Simulation summary

optB88-vdW//rev-vdW-DF2 predicts that the reaction of adsorbed SiCl with adsorbed H to give adsorbed HCl and adsorbed Si on the Si-terminated (112) surface of tetragonal WSi2 (remark: not checked against measurements) has a surface reaction energy ΔE, each adsorbate in its own cell of 1.37 eV.
r2SCAN+rVV10 gives the reaction H* + H* → H2(g) (recombinative desorption) at neighbouring atoms of two dimers in one row (Ge-H and Ge-H) on otherwise clean Ge(001)-2×1, with one Sb atom as the first atom's partner in its dimer (2.56 nm² cell) (remark: not checked against measurements) an energy change of reaction, final state = separated products of 1.31 eV, an energy change of reaction up to the adsorbed products of 1.25 eV and an energy of desorption of the gaseous product of 0.06 eV.
rev-vdW-DF2 gives the dissociation of SiH2N(C(CH3)(NCH(CH3)2))(CH(CH3)2)* into SiHN(C(CH3)(NCH(CH3)2))(CH(CH3)2)* and H* on Ni-terminated δ-Ni2Si(100) (b < a < c setting) (remark: not checked against measurements) a surface reaction energy ΔE, each adsorbate in its own cell of 0.05 eV.
optB88-vdW//rev-vdW-DF2 gives the reaction IrO(MeCp)* → Ir(MeCp)* + O* on Ir(111) (remark: this method puts whole depositions too far uphill) a surface reaction energy ΔE, each adsorbate in its own cell of -0.33 eV.
r2SCAN+rVV10//rev-vdW-DF2 predicts that the surface step Mo(CH3)Cl4* + H* → MoCl4* + CH4* on the (321) face of molybdenum (remark: this method puts whole depositions too far uphill) has a surface reaction energy ΔE, each adsorbate in its own cell of -0.34 eV.
r2SCAN+rVV10//rev-vdW-DF2 gives conversion of the ring species cyclo[C(CHC)CH(O)CCHCHCH]* to cyclo[C(CHC)CCHCHCCH(O)]* with release of H* onto Ru(10-15) (remark: not checked against measurements) a surface reaction energy ΔE, each adsorbate in its own cell of 0.08 eV.
r2SCAN+rVV10 gives the reaction O-H* + (O)2Hf(NEtMe)2* → (O)3Hf(NEtMe)* + HNEtMe (later ligand exchange; following O-H* + Hf(NEtMe)4 → O-Hf(NEtMe)3* + HNEtMe and then O-H* + O-Hf(NEtMe)3* → (O)2Hf(NEtMe)2* + HNEtMe; the grafted Hf is bonded to three O of the surface) on hydroxylated monoclinic HfO2(-111) with 2.3 terminal and 2.3 bridging OH/nm² (1.31 nm² cell) (remark: not checked against measurements) an energy change of reaction, final state = separated products of 2.48 eV, an energy of reaction to the separated products, best of the sites examined of 1.68 eV, an energy change of reaction up to the adsorbed products of 0.71 eV and an energy of desorption of the gaseous product of 1.77 eV.
rev-vdW-DF2 predicts that the reaction Ir(Me-amd)(CO)* → Ir(Me-amd)* + CO* on Al/Ir-terminated IrAl(110) (Me-amd: N,N'-dimethylacetamidinate) (remark: this method puts whole depositions too far uphill) has a surface reaction energy ΔE, each adsorbate in its own cell of 0.47 eV.
rev-vdW-DF2 gives the reaction SiClI* → SiCl* + I* on Si-terminated ZrSi2(021) (axes c < a < b) (remark: not checked against measurements) a surface reaction energy ΔE, each adsorbate in its own cell of -1.04 eV.
r2SCAN+rVV10 predicts that the reaction SiMe2(nBu)(NMe2) → SiMe2(nBu)* + NMe2* (SiMe2(nBu)(NMe2) = butyl(dimethylamino)dimethylsilane) on amorphous Al2O3 with 7.2 OH/nm² (2.22 nm² cell) (remark: not checked against measurements; one patch of a glass that a learned potential made; the slab has a lower form) has an energy of the adsorbed products relative to the separated reactants of 0.01 eV.
r2SCAN+rVV10 predicts that the reaction Si-N + NH3 → Si-NH2 + H-N of one molecule with one Si-N bond in amorphous Si40O40N18C10H14 cell representing SiOCN with 11 at.% H (lowest found in a search over such bonds) (remark: this method missed its lab check on reaction energies; the glass is a bond-switching model) has a reaction energy relative to the gas-phase molecule and the pristine glass (negative = exothermic) of -1.08 eV.
rev-vdW-DF2 gives the reaction Al(CH3)F2* → Al(CH3)F* + F* on Rh(111) (remark: this method puts whole depositions too far uphill) a surface reaction energy ΔE, each adsorbate in its own cell of 0.78 eV.